Simulation summary

Compound  Symmetry  System  Theory  Remark  Result
amorphous In-Ga oxide (In:Ga = 1:2)  -  Ga atom (bonded to 5 O; 3.08 Å from the defect) at an O vacancy holding one H (charge -1; as H on metal; the missing O was bonded to 2 In and 1 Ga; nearest metals Ga at 1.5 Å, In at 2.0 Å, In at 2.4 Å, Ga at 3.0 Å and Ga at 3.4 Å)  LAK on r²SCAN geometries  such values missed their lab check; a learned potential made the glass; metals trap two of the electrons, and in HSE06 such forms are almost never as stable as charge +1; the sign means little, as η is near 1  NQCC C_Q for Ga-71 -15.0 MHz
Σ3 [1-10] asymmetric tilt grain boundary with (110)/(114) boundary planes in fcc Al  -  -  r2SCAN meta-GGA  -  largest interstitial void radius, measured to the nearest nucleus 2.13 angstrom
IrI_ads → Ir_ads + I_ads on the (111) surface of iridium  -  -  RPBE//rev-vdW-DF2  -  forward activation barrier from the adsorbed reactant 0.80 eV
vitreous Si3N4  -  one Ne atom  PBE0-D3(BJ) on r²SCAN+rVV10 geometries  not checked against measurements; a learned potential made the glass  median over 5 cells of the minimum solution energy (relative to the free gas, negative if bound) 0.27 eV
unsupported defect-free monolayer hexagonal BN carrying a single selenium atom  -  at the transition state for passing through  r²SCAN+rVV10  bonds of the sheet break open  highest harmonic normal-mode frequency of the guest with all host atoms fixed 345 cm⁻¹; ω_harm of the guest (2nd highest mode, fixed sheet) 295 cm⁻¹
V + Cs system (two neutral atoms in free space)  -  lowest electronic state found, relative to the separate atoms  scalar-relativistic ωB97M-V  not checked against measurements  interaction potential at an internuclear distance of 1.3 Å 53.94 eV; interaction potential at an internuclear distance of 1.4 Å 36.46 eV; interaction potential at an internuclear distance of 1.5 Å 24.74 eV; interaction potential at an internuclear distance of 1.6 Å 16.77 eV; interaction potential at an internuclear distance of 1.8 Å 7.526 eV; interaction potential at an internuclear distance of 2 Å 3.227 eV
gaseous IrMeCl⁻  -  singlet, rearranged, anion of: chloro(methyl)iridium  ωB97M-V//ωB97X-D3(BJ)  a ground state's spin is unsure  electronic energy of the triplet state with respect to the singlet state -0.09 eV
H/a-InGaZnO4 (3.4 atoms nm⁻² adsorbed on the clean surface)  -  reaction 1/2 H2(g) → H(surface), 1.16 nm² cell  r²SCAN+rVV10  not checked against measurements; a rebuilt layer, which a real surface needn't reach; one patch of a glass that a learned potential made  avg. reaction energy, zero to current coverage -0.84 eV
bond scission in SiBrCl* yielding SiCl* + Br* on hexagonal MoSi2(10-11) terminated by Si atoms  -  -  optB88-vdW//rev-vdW-DF2  the same calculation in rev-vdW-DF2 missed its lab check; the surface itself rearranges  forward activation barrier from the adsorbed reactant 0.37 eV
Zn solute atom at the [001] symmetric tilt Σ5 (210) grain boundary in face-centred cubic Rh  -  substituting for Rh 1.2 Å from the boundary plane, one solute atom per 0.81 nm²  r2SCAN meta-GGA  this method missed its lab check  solute segregation energy, referenced to a substitutional site in bulk Rh (negative values favour segregation) -0.25 eV
RuSi  Pm-3m  germanium atom occupying a ruthenium lattice site  r2SCAN meta-GGA  -  relaxation volume V_rel calculated with a supercell of 216 lattice sites 6.8 Å^3; shortest defect–Si distance 2.60 angstrom; Q_Bader(Ge), defect atom -0.13 e
Zn(CH3)2 + HCOOH → Zn(HCOO)(CH3) + CH4 (gas-phase protonolysis)  -  -  PW6B95-D3(BJ)//ωB97X-D3(BJ)  -  enthalpy of reaction at 298 K -126.4 kJ mol⁻¹